{"compound": "Ruddlesden-Popper Sr5Ti4O13 with 4 Ba for Sr in 2 formula units", "system": "lowest arrangement found, stress-free, space group Fmm2, the ideal Ruddlesden-Popper cell's axes a ≤ b, single domain at 0 K and fixed strain", "method": "DFT-LDA", "remark": "the same calculation in r2SCAN+rVV10 missed its lab check; a very soft mode makes the permittivity uncertain along one axis; functionals disagree on how polar it is; the cell is polar, so this may be a frozen ferroelectric's response", "smallest principal component of the static permittivity tensor": 50.3, "intermediate principal value of the static permittivity tensor": 443, "largest principal zero-frequency dielectric constant": 570}
{"compound": "gaseous Ti(CH2tBu)Cl3", "system": "name: trichloro(neopentyl)titanium", "method": "ωB97X-D3(BJ)", "zero-point vibrational energy (ZPVE) [eV]": 4.187}
{"compound": "H elimination from cyclo[CH2CH2CHCHCH]* to give CpH* and H* over Si-terminated Mo5Si3(110)", "method": "RPBE//rev-vdW-DF2", "remark": "not checked against measurements", "ΔE_rxn (species adsorbed separately) [eV]": -0.17}
{"compound": "SiO2 on Si(001)", "system": "Si dangling bond (backed by three Si, a model of the Pb1 centre) with added CH3 (charge 0; 0.5 Å into the amorphous SiO2 from the interface; nearest its centre are C at 0.1 Å, H at 1.1 Å and H at 1.1 Å) in a stack", "method": "PBEsol on HSE06 geometries", "remark": "atoms' shifts narrowly missed their lab check; one small model of the interface", "defect-induced Si 2p BE shift without final-state effects (one atom 3.4 Å from the defect center, higher signed value of the 2 site types there) [eV]": 0.05, "average initial-state O 1s BE shift due to the defect for 2 atoms 3.5 Å from its center [eV]": 0.04, "defect-induced initial-state Si 2p CLS of a single atom at 3.5 Å from the centre of the defect [eV]": -0.05, "defect-induced initial-state Si 2p CLS of a single atom at 3.6 Å from the centre of the defect [eV]": 0.02, "defect-induced initial-state O 1s CLS of a single atom at 3.8 Å from the centre of the defect [eV]": 0.00, "average initial-state Si 2p BE shift due to the defect for 2 atoms 3.8 Å from its center [eV]": 0.02}
{"compound": "hydroxylated rutile SnO2(110) with surface densities of 4.7 terminal and 4.7 bridging OH per nm²", "system": "Cl atom (in Cl5Si2; bonded to Si; one of 5 alike) of the adsorbed product of the step O-H* + Si2Cl6 → O-Si(SiCl3)Cl2* + HCl (SiCl3 = trichlorosilyl), coverage 0.78 per nm²", "method": "HSE06 ΔSCF on r²SCAN+rVV10 geometries", "remark": "not checked against measurements; the product may have lower forms", "Cl 2p3/2 BE shift (reference: Cl attached to Si in Si2Cl6 vapor) [eV]": -1.19}
{"compound": "reaction Ni(CH2CHCH2)(Cp)* → Ni(CH2CHCH)(Cp)* + H* on Ni/Si-terminated NiSi(111) precovered with 4.3 I per nm²", "system": "1.16 nm² cell", "method": "harmonic transition-state theory on r²SCAN+rVV10//rev-vdW-DF2", "remark": "the same calculation in rev-vdW-DF2 missed its lab check on clean surfaces' barriers; the layer rearranges into a higher form than its reference, and a lower one may exist; any barrier to entering the layer is left out; may be too fast, as any rise to the separated fragments isn't counted", "log10 of the reactive sticking coefficient at 300 °C, neglecting site blocking by the layer": -5.3}
{"compound": "hydrogen interstitial (H_i) in a-InGaZnO4 quenched at a rate of 270 K/ps", "system": "168-atom sample no. 7, Fermi level at the conduction band minimum, against ½H2", "method": "r²SCAN", "remark": "a learned potential made the glass; the activation energy is too high, to judge by measurements", "ΔE_f(min) + ΔE_m(long-range) for charge state +1 [eV]": 0.09}
{"compound": "Hf0.5Zr0.5O2 in the polar orthorhombic Pca2_1 structure with S substituted on 1.56% of the anion sites", "system": "stress-free, one quasi-random Hf16Zr16O63S cell, uniform polarization reversal with oxygen crossing the cation planes, through Pbcm", "method": "HSE06 on r²SCAN+rVV10 geometries", "calculated E_g (at the transition state) [eV]": 4.77}
{"compound": "pristine CoSi2(111) terminated by a complete Si–Co–Si triple layer", "system": "surface Co atom (bonded to 7 Si, and to Hf of the adsorbate; 0.6 Å below the adsorbate-free surface's top heavy atom; one of 3 alike) beside reacted HfI4 (split into HfI3 (on Co and Si) and I (on Co and Si)), coverage 0.91 per nm²", "method": "RPBE ΔSCF on r²SCAN+rVV10 geometries", "remark": "its lab check passed, but had no case like this; its calibration, in a metal, may not carry over; other products may be lower", "Co 2p3/2 core-level binding energy relative to E_F (calibrated against one experimental peak) [eV]": 778.50}
{"compound": "splitting of the silicon–hydrogen bond of Si(SiH3)3–H (a cluster mimicking silicon) by HF dissolved in water", "system": "no further explicit waters, etchant at 1 mol/L, direct path with no adduct", "method": "DLPNO-CCSD(T)/CBS//B3LYP-D4 plus ωB97M-V/SMD solvation", "remark": "this method missed its lab check", "Gibbs free energy barrier at 25 °C (largest rise from the reactants or any preceding minimum) [kJ/mol]": 190.5, "base-10 logarithm of the per-bond Eyring rate in s⁻¹ at 25 °C and an etchant concentration of 1 mol L⁻¹": -20.6}
{"compound": "single Sb adatom at an A step (with a square microfacet) of Cu(111)", "method": "RPBE", "total-energy difference, adatom at the base of the step minus adatom on the terrace [eV]": -0.779}
{"compound": "shorted capacitor of polar (Pca21) Hf0.5Zr0.5O2 (001) on Ti-ended TiN(111) and under Au(111)", "system": "8 cation planes thick, ordered alloy, rock-salt TiN and fcc Au strained to fit the film, abrupt single-domain model, polarization counted from cubic fluorite, polarized away from the top interface, planes counted from the interface that the polarization points away from", "method": "r²SCAN+rVV10", "remark": "not checked against measurements; the film became distorted at an interface", "out-of-plane polar displacement of cations relative to anions in cation layer 2 [Å]": 0.26, "out-of-plane polar displacement of cations relative to anions in cation layer 3 [Å]": 0.18, "out-of-plane polar displacement of cations relative to anions in cation layer 4 [Å]": 0.20, "out-of-plane polar displacement of cations relative to anions in cation layer 5 [Å]": 0.20, "out-of-plane polar displacement of cations relative to anions in cation layer 6 [Å]": 0.20, "out-of-plane polar displacement of cations relative to anions in cation layer 7 [Å]": 0.13}
{"compound": "otherwise H-covered Si(110)", "system": "band of the bend of SiH bonded to Ge and two Si (2 modes per cell) beside the reacting site before the step PH3(g) → PH2* + H* (at two bonded surface atoms (bare Ge and bare Ge)), 1.3 nm² cell", "method": "r²SCAN+rVV10", "remark": "not checked against measurements", "I_IR per cell (E ⊥ surface) [km/mol]": 1.8}
{"compound": "GaP (F-43m) with 6.25% of the P atoms replaced by O (1.5×10²¹ cm⁻³)", "system": "periodic array of neutral dopants, at the undoped r2SCAN lattice, no spin-orbit coupling", "method": "HSE06 on r²SCAN geometries", "remark": "not checked against measurements", "electron–dopant scattering potential (rms matrix element × cell volume) for states 1.15 Å⁻¹ apart and 0.03 eV from the band edge [eV Å³]": 62}
{"compound": "rutile GeO2", "system": "Si_{Ge}–Si_{Ge} center, charge 0, atom: O with 2 Si at 1.81 to 1.88 Å and 1 Ge at 1.90 Å, 1.8 Å from the defect", "method": "HSE06 ΔSCF on r²SCAN geometries", "remark": "such values missed their lab check", "E_B(O 1s) − E_B(O 1s, perfect crystal) [eV]": 0.02}
{"compound": "an O vacancy with added N near the interface of amorphous HfO2 on amorphous In2O3", "system": "2.0 Å into the amorphous HfO2 from interface 1", "method": "HISS", "remark": "one site in one model; not checked against measurements", "energy released on binding a free N atom, with the defect in charge state 0 both before and after [eV]": 4.48}
{"compound": "amorphous indium-gallium oxide (1:2 In:Ga)", "system": "O atom (bonded to 1 In and 3 Ga at 1.88 to 2.30 Å), defect-free, quenched sample 4", "method": "r²SCAN with semicore states", "remark": "such values missed their lab check; a learned potential made the glass", "¹⁷O QCC (C_Q) [MHz]": 2.87}
{"compound": "heavily germanium-doped ZnO (P63mc, 6.25% of the zinc replaced, 2.6×10²¹ dopant atoms/cm³)", "system": "periodic array of neutral dopants, at the undoped r2SCAN lattice, site symmetry m, no spin-orbit coupling", "method": "r²SCAN", "remark": "not checked against measurements", "shift caused by doping in the lowest of the levels split from the top of the valence band [eV]": -0.199, "spectral weight carried by the lowest component of the split valence band maximum [%]": 14, "doping-induced shift of the second-lowest sublevel of the split valence band edge [eV]": -0.051, "second-lowest-sublevel spectral weight of the split valence band edge E_v [%]": 36, "shift on doping of the third-lowest level of the split valence band edge [eV]": -0.009, "weight of the third-lowest level split from the VBM [%]": 14}
{"compound": "Ge-site vacancy close to the SiO2/Si0.25Ge0.75(001) interface with relaxed Si0.25Ge0.75", "system": "3.3 Å into the Si0.25Ge0.75 from interface 2, at a site bonded to 3 Ge + 1 Si", "method": "HSE", "remark": "one site in one model; shallow levels aren't counted; the defect moves or rebonds away from this site; a nearby site is lower; a lower state of another sort isn't counted; its rebonding leaves an atom further out short of a bond", "stable charge state at the VBM of Si0.25Ge0.75 [e]": 0.00, "q (E_F at Si0.25Ge0.75 CBM) [e]": -4}
{"compound": "SiO2", "space_group": "P41212", "system": "α-cristobalite structure, in shear on (011) along [100], other stresses relaxed", "method": "r²SCAN", "remark": "past the first instability in r2SCAN", "shear stress (true) at 49% applied shear strain [GPa]": 17.6, "shear stress (true) at 50.7% applied shear strain [GPa]": 18.0, "shear stress (true) at 52.5% applied shear strain [GPa]": 17.9, "shear stress (true) at 56% applied shear strain [GPa]": 10.2}
{"compound": "C diffusion along the Σ9 (114)[1-10] STGB in fcc Rh", "method": "GGA-PBEsol", "remark": "the same calculation in r2SCAN missed its lab check", "E_m(C_i) along [1-10] [eV]": 0.91, "E_m(C_i) along [22-1] [eV]": 2.20}
{"compound": "a-In–Ga–Zn–O with cation ratio In:Ga:Zn = 1:1:2", "system": "O atom (bonded to 1 In and 2 Ga; to 1 In, 2 Ga and 1 Zn without the defect; 1.79 Å from the defect) at interstitial H (charge +1; as a hydroxyl; nearest metals Zn at 2.3 Å, Zn at 2.4 Å, Ga at 2.8 Å, Zn at 3.1 Å and Ga at 3.2 Å)", "method": "r²SCAN", "remark": "not checked against measurements; a learned potential made the glass; without the cell's charged background, about 0.2 eV higher per unit of positive charge; with the core hole its sign may differ", "O 1s XPS binding energy shift (initial-state approximation) referenced to the mean of all O sites in the defect-free film [eV]": -0.06, "initial-state O 1s core-level binding energy shift relative to the same atom in the defect-free structure [eV]": -0.26}
{"compound": "magnesium diffusion along the coincidence-site-lattice interface between rhodium (111) and titanium-terminated TiN(111)", "system": "matched at 16:13 surface cells, rotated by 13.9°, TiN strained by -0.4% and -0.4%", "method": "r²SCAN", "remark": "this method missed its lab check; an idealized interface; metastable, as the host can rebuild around the defect", "ΔE_seg (reference: most stable solute site in bulk Rh, negative = segregation favored) [eV]": -0.12}
{"compound": "HfZrO4", "space_group": "Pc", "system": "Al on Zr's site next to Sc on Hf's site, polar orthorhombic phase, Hf and Zr in alternate (001) planes, charge -1, spin 1/2, about C1 symmetry, nucleus: Zr with 7 O at 2.03 to 2.31 Å, 4.72 Å from the atom with the most spin", "method": "DD-PBE0 on HSE06 geometries", "remark": "this charge is never the stable one; the isotropic part lacks core polarization", "axial hyperfine parameter b of ⁹¹Zr (defined by A∥ = a + 2b) [MHz]": -0.75}
{"compound": "Ni adatom on Ni/Si-terminated δ-Ni2Si(101)", "system": "ideal cut, lowest-energy termination", "method": "r²SCAN", "remark": "not checked against measurements; may include the magnetism of the slab's underside; uses lower magnetic states in which it wasn't relaxed", "Vineyard pre-exponential factor of the jump rate along [010] [THz]": 2.9, "magnitude of the imaginary phonon frequency at the diffusion saddle point, along [010] [THz]": 1.3}
{"compound": "amorphous In-Ga-Zn oxide (In:Ga:Zn = 5:1:3)", "system": "Zn atom (bonded to 3 O; to 4 O without the defect; 1.90 Å from the defect) at an O vacancy with one H 3.8 Å away (charge -1; as H on metal; the missing O was bonded to 1 Ga and 2 Zn; the metals nearest to the vacant site are In at 1.6 Å, In at 1.8 Å, Zn at 1.9 Å, Zn at 3.5 Å and In at 3.6 Å)", "method": "LAK on r²SCAN geometries", "remark": "such values missed their lab check; a learned potential made the glass; it may ionize in a larger cell; metals trap two of the electrons, and in HSE06 such forms are almost never as stable as charge +1", "⁶⁷Zn quadrupolar coupling constant C_Q [MHz]": 43.1}
{"compound": "TaN", "space_group": "P-62m", "system": "Si on Ta's site, the lowest of the inequivalent sites, rich limits set by the pure elements or spontaneous vacancies, ignoring other compounds", "method": "r²SCAN", "remark": "not checked against measurements; may not be converged with the cell's size", "solution energy of Si under Ta-rich conditions, relative to bulk Si [eV]": 2.92, "solution energy of Si under N-rich conditions, relative to bulk Si [eV]": 0.22}
{"compound": "surface step MoF6* + H* → MoF5* + HF* on the Si-terminated Mo3Si(110) surface carrying 14.8 preadsorbed H per nm²", "system": "1.35 nm² cell", "method": "harmonic transition-state theory on optB88-vdW//rev-vdW-DF2", "remark": "the same calculation in rev-vdW-DF2 missed its lab check on clean surfaces' barriers; the layer rearranges into a higher form than its reference, and a lower one may exist; may be too fast, as any rise to the separated fragments isn't counted", "log10 of the forward reaction rate per site in s⁻¹ at unit coverages and 200 °C": -7.8, "log10 of the forward reaction rate per site in s⁻¹ at unit coverages and 300 °C": -4.1, "log10 of the forward reaction rate per site in s⁻¹ at unit coverages and 400 °C": -1.6}
{"compound": "wurtzite ZnO", "system": "Te_{O} center, charge +1, spin 1/2, about C1 symmetry", "method": "DD-PBE0 on HSE06 geometries", "total spin population on the O atoms [electrons]": 0.34, "total spin population on the Te atoms [electrons]": 0.52, "total spin population on the Zn atoms [electrons]": 0.14}
{"compound": "vacant O site near the junction of HfO2 with the (001) surface of Ge", "system": "0.4 Å into the amorphous HfO2 from interface 1, the upper (001) face of Ge against HfO2, at a site bonded to 2 Ge + 1 Hf", "method": "HSE", "remark": "one site in one model; a metastable level; includes a wider rearrangement of the stack; this method missed its lab check", "trap energy E_T − E_V for the -1/-2 transition, referenced to the Ge valence band [eV]": 0.57, "E_C − E_t (-1/-2, Ge) [eV]": 0.09, "Fermi level above the amorphous HfO2 VBM at which charge states -1 and -2 have equal formation energy [eV]": 2.47, "energy from the -1/-2 transition level up to the amorphous HfO2 CBM [eV]": 3.09}
{"compound": "gas-phase abstraction reaction of IrH(PF3)4 with CH3 to give Ir(PF3)4 and CH4", "method": "transition-state theory with Eckart tunneling on ωB97M-V//ωB97X-D3(BJ)", "remark": "not checked against measurements; overstated, as the saddle lies below the reactants; strong spin-orbit coupling is left out", "log10(k_∞/k_coll) at 100 °C": -4.3, "log10(k_∞/k_coll) at 200 °C": -4.3, "log10(k_∞/k_coll) at 300 °C": -4.3, "log10(k_∞/k_coll) at 400 °C": -4.3}
{"compound": "beta-Si3N4", "space_group": "P63/m, no. 176", "system": "Al_{Si}–C_{Si} center, net spin 2 μB at charge +1 and 1 μB at charge 0", "method": "DD-r²SCAN", "remark": "the same atoms are lower as another defect; such values missed their lab check", "vertical transition energy for radiative electron capture, initial charge state +1 [eV]": 5.32, "vertical valence-band-to-defect transition energy, initial charge +1 [eV]": 1.63}